Computed values

Crystal  System  Theory  Remark  Bond length N-H [Å]  Bond length N-Si [Å]  Bond length N-Ru (to the adsorbate) [Å]  Hydrogen-bond length from H to its acceptor (accepted from N) [Å]
β-Si3N4(0001) (6.0 NH2/nm², 6.0 NH/nm²)  surface N atom (bonded to H and Si, and to Ru of the adsorbate; accepting an H bond from N; level with the adsorbate-free surface's top heavy atom) beside the adsorbed product of the step N-H* + Ru(EtCp)2 → N-Ru(EtCp)* + EtCpH, areal coverage of 0.67 per square nanometer  r2SCAN+rVV10  the product may have lower forms  1.01  1.70  1.94  2.37